Simulation summary

| Compound | Symmetry | Theory | Atomic volume [Å³/atom] |
|---|---|---|---|
| AlO | I4/mmm | DFT-r2SCAN | 12.7 |
| LaYTa$_{2}$O$_{8}$ | C2 | SOGGA11 | 13.5 |
| CuInGa$_{3}$ | P2$_{1}$/m | DFT-r2SCAN | 17.8 |
| Pt$_{8}$PdCu$_{2}$ | C2/m | DFT-r2SCAN | 14.6 |
| ordered Pd$_{4}$Se$_{0.5}$S$_{0.5}$ | P-4 | DFT-PBEsol | 14.9 |
| ordered Cd$_{0.5}$Hg$_{0.5}$S | Cmmm | DFT-PBEsol | 26.5 |
| Nb$_{3}$Cr | C2/m | DFT-r2SCAN | 16.4 |
| CsTlTcFCl$_{5}$ | Imm2 | r2SCAN+SOC | 27.4 |
| ordered Mg$_{0.4}$Cd$_{0.6}$Te | R3m | PET-OMAD-S (machine-learned potential) | 33.9 |
| Cr2CoGe | F-43m | MACE-MPA-0 (machine-learned potential) | 11.8 |
| WRu$_{2}$Ir | Cmcm | rev-vdW-DF2 | 14.2 |
| TiNb2Mo | Fm-3m | PET-OMAD-S (machine-learned potential) | 16.4 |